According to RPBE, MnFe2Co (space group P4mm) has a net magnetic moment μ of 1.98 μ_B/atom. At the DFT (LDA) level, a beta-elemental tin(100) slab (space group I41/amd) (d_slab = 17.5 Å) shows a N(E) within ~0.2 eV of EF of 0.531 states/eV per atom. At the DFT-PBEsol level, CsSrBr3 (cesium strontium bromide) (space group Cm) shows a mean interatomic distance between bromine and its 2 nearest neighbouring atoms of 2.963 angstrom. According to DFT (LDA), NiZrP2 (space group P4/nmm) has a computed bandgap of 0.00 eV. At the DFT-PBEsol level, HfZr5Si2O16 (space group I-4m2) shows a formation energy from the elements of -3.39 eV atom⁻¹. According to PBE+D3(BJ), a 2H-gallium(III) antimonide(10-10) slab (d_slab = 7.5 Å) (remark: doubtful: it includes the strain energy of another functional's geometry) has a surface energy per unit area of 0.60 J/m^2. According to HSE06@PBE, RbF (rubidium fluoride) (space group Fm-3m) has a computed bandgap of 8.08 eV. In the lab, it shows a band gap of 10.3 eV (rock salt, mostly low-temperature values). According to DFT-PBEsol, a RuCoAl(001) slab (space group Cmcm) (d_slab = 4.2 Å) has a mean nearest-neighbour distance of 2.429 angstrom, an extent of the slab's atomic coordinates along the surface normal of 2.512 angstrom and a shortest interatomic contact of 2.294 angstrom.